Task: estimate the r2SCAN result for tetragonal CoRh2Be (P4/mmm, tetragonal).
Answer: largest site-resolved magnetic moment 2.33 μ_B, magnetic polarization J 0.85 T, Fermi-level spin polarization magnitude 42 % and energy advantage of parallel spin alignment over the best alternative arrangement 21 meV per magnetic atom

Task: estimate the r2SCAN result for cubic NiPd6In (Fm-3m, cubic).
Answer: average volume per atom 15.0 Å³/atom

Q: What does r2SCAN give for orthorhombic Ag2HfGeO5 (Pna21, orthorhombic)?
A: The net magnetic moment μ is 0.00 μB per atom.

Q: What does r2SCAN+rVV10 give for Ca3RhBi3 (C2/m)?
A: The average volume per atom is 30.4 Å³/atom.

Q: What does r2SCAN give for orthorhombic Al2Ge3N4 (Pca21, orthorhombic)?
A: The average volume per atom is 13.4 Å³/atom.

Q: What does r2SCAN+rVV10 give for trigonal ScAlNb2Te6 (P-3m1, trigonal)?
A: The average volume per atom is 25.8 Å³/atom.

Q: What does r2SCAN give for C40 chromium disilicide (P6222, hexagonal)?
A: The formation energy from the elements is -0.25 eV/atom.
Experimentally, CrSi2 (P6222) has a formation enthalpy of -23.1 kcal/mol, or -0.334 eV/atom (298 K).

Q: What does r2SCAN+U give for rhombohedral Ni2InRuO6 (R3, rhombohedral)?
A: The B0 is 189 GPa.

Task: estimate the AFQMC on cohesion (with the RPA's size correction) result for tetragonal ordered BeTe0.5Se0.5 (I-42d, tetragonal).
Answer: atomisation energy per atom calculated with AFQMC 3.77 eV/atom and correlation share of E_coh 32 %

Task: estimate the r2SCAN+U result for monoclinic ordered CoIn0.5Al0.5O3 (P21/c, monoclinic).
Answer: calculated direct gap Eg^dir 2.61 eV

Task: estimate the r2SCAN result for orthorhombic Ta4V13Cr3B16 (Pmmm, orthorhombic).
Answer: mass density 7.93 g/cc, energy above the lowest-energy combination of other phases 61 meV atom⁻¹, cohesive energy 6.38 eV/atom and electronic density of states at the Fermi level N(EF) 0.25 per eV per atom

Task: estimate the r2SCAN+U result for Li2Ni5MnO8 (P42/mmc) (element: Li).
Answer: average binding energy of lithium to the host lattice 3.99 eV, average open-circuit voltage (OCV) for full lithium removal 3.99 V, ΔV/V0 on Li insertion (V0 = volume of the Li-free host) 2.7 %, energy above competing phases after complete Li removal 78 meV atom⁻¹ and largest strain induced by complete lithium deinsertion 1.4 %